Calculated properties

## SrEuCl4 (P4/mmm)
r2SCAN+rVV10 results
splitting between the top valence band and the next same-spin band: 0.02 eV

## Ba2CmSbO6 (R-3)
r2SCAN results
splitting between the top valence band and the next same-spin band: 0.16 eV

## WOI3 (P4_2/mnm)
r2SCAN+U+rVV10 results
splitting between the top valence band and the next same-spin band: 0.06 eV

## TlSrMnCl5 (C2/c)
r2SCAN+U+rVV10 results
splitting between the top valence band and the next same-spin band: 0.20 eV

## Ca2NiWO6 (C2/m)
r2SCAN+U results
splitting between the top valence band and the next same-spin band: 0.00 eV

## CaReBr6 (R-3)
r2SCAN+rVV10 results
splitting between the top valence band and the next same-spin band: 0.06 eV

## Na6MnF12 (P-1)
r2SCAN+U results
splitting between the top valence band and the next same-spin band: 0.16 eV
depth of the opposite-spin valence-band top below the VBM: 0.10 eV

## Tl2MnBr3Cl (Immm)
r2SCAN+U+rVV10 results
splitting between the top valence band and the next same-spin band: 0.14 eV

## AuTa2F12 (P-1)
r2SCAN+rVV10 results
splitting between the top valence band and the next same-spin band: 0.74 eV
depth of the opposite-spin valence-band top below the VBM: 0.49 eV

## Sr2FeAlO5 (Cmc2_1)
r2SCAN+U results
splitting between the top valence band and the next same-spin band: 0.00 eV

## K2MnCl4F2 (C2/m)
r2SCAN+U results
splitting between the top valence band and the next same-spin band: 0.37 eV

## Fe2BP3O12 (P6_3/m)
r2SCAN+U results
splitting between the top valence band and the next same-spin band: 0.00 eV

## K2Na2Gd4Nb2O13 (C2/c)
r2SCAN results
splitting between the top valence band and the next same-spin band: 0.00 eV

## Rb3FeS3 (P2_1/c)
r2SCAN+rVV10 results
splitting between the top valence band and the next same-spin band: 0.00 eV

## FeCrO4F (C2/c)
r2SCAN+U results
splitting between the top valence band and the next same-spin band: 0.00 eV

## FeScO3 (Pnma)
r2SCAN+U results
splitting between the top valence band and the next same-spin band: 0.00 eV

## Tl3OsBr7 (P1)
r2SCAN+rVV10 results
splitting between the top valence band and the next same-spin band: 0.29 eV

## AcCrTeO6 (P312)
r2SCAN+U results
splitting between the top valence band and the next same-spin band: 0.01 eV

## CuPtWO6 (Pc)
r2SCAN results
splitting between the top valence band and the next same-spin band: 0.09 eV

## MnCrGeO6 (P4_2nm)
r2SCAN+U results
splitting between the top valence band and the next same-spin band: 0.00 eV

## SrLaNiTaO6 (F-43m)
r2SCAN+U results
splitting between the top valence band and the next same-spin band: 0.00 eV

## IrH2Br6 (C2/c)
r2SCAN+rVV10 results
splitting between the top valence band and the next same-spin band: 0.13 eV

## RbK2UTe4 (P2/m)
r2SCAN+rVV10 results
splitting between the top valence band and the next same-spin band: 0.26 eV

## Cu2MoO5 (C2/m)
r2SCAN results
splitting between the top valence band and the next same-spin band: 0.03 eV

## CsMn(CO3)2 (P-1)
r2SCAN+U results
splitting between the top valence band and the next same-spin band: 0.37 eV

## Na2USnS4 (P2/m)
r2SCAN results
splitting between the top valence band and the next same-spin band: 0.22 eV

## Ba2CaCuMo2F14 (C2/c)
r2SCAN+U results
splitting between the top valence band and the next same-spin band: 0.00 eV
depth of the opposite-spin valence-band top below the VBM: 1.36 eV

## YMg2Ti3S8 (R-3m)
r2SCAN results
splitting between the top valence band and the next same-spin band: 0.06 eV

## Ag2CoI4 (I-42m)
r2SCAN+U+rVV10 results
splitting between the top valence band and the next same-spin band: 0.00 eV

## NH5FeP3O10 (C2/c)
r2SCAN+U results
splitting between the top valence band and the next same-spin band: 0.05 eV

## tetragonal potassium hexachlororhenate(IV) (P4/mnc)
r2SCAN+rVV10 results
splitting between the top valence band and the next same-spin band: 0.26 eV

## magnesium ferrite (MgFe2O4) (C2/m)
r2SCAN+U results
splitting between the top valence band and the next same-spin band: 0.16 eV